Calculated properties

| formula | symmetry | case | method | remark | ΔE_sub [eV] |
|---|---|---|---|---|---|
| LaZnSi | P63/mmc | Ge substituting for Si, 1 in 12 | DFT-PBEsol | - | -0.17 |
| ZnTe | P6_422 | Pd_Zn defect, 1 in 12 | DFT-HSE06 | doubtful: it includes the strain energy of another functional's geometry | 0.99 |
| Cd2ZnS3 | P6_3mc | Al_Zn defect, 1 in 6 | DFT-r2SCAN | - | 0.61 |
| Ta2WS5Se | Cm | Te_S defect (site 3 of 3), 1 in 20 | rVV10 | - | 1.50 |
| skippenite (Bi2Se2Te) | - | O_Se defect, 1 in 14 | r²SCAN+D3(BJ) | - | -0.53 |
| HfTiGe | P31m | Ta substituting for Hf, 1 in 9 | DFT-r2SCAN | - | 0.56 |
| GeS2 | P4_2/nmc | C_S defect, 1 in 16 | PBEsol+D3 | doubtful: it includes the strain energy of another functional's geometry | 5.05 |
| LiBaBi | P6_3/mmc | S_Bi defect, 1 in 8 | PET-OMAD-S (machine-learned potential) | - | -1.19 |
| ZrMo3S5Te3 | P3m1 | Se substituting for S (site 4 of 5), 1 in 20 | optB86b-vdW | doubtful: it includes the strain energy of another functional's geometry | 0.70 |
| Co3PtAl4 | P4/mmm | Zn_Al defect, 1 in 16 | DFT-HSE06 | - | 1.08 |
| CaHf2Ir2 | I4/mmm | Sc substituting for Hf, 1 in 10 | BEEF-vdW | doubtful: it includes the strain energy of another functional's geometry | -0.02 |
| WC-type MoN | P-6m2 | Mg substituting for Mo, 1 in 27 | PET-OMat-S (machine-learned potential) | - | -1.30 |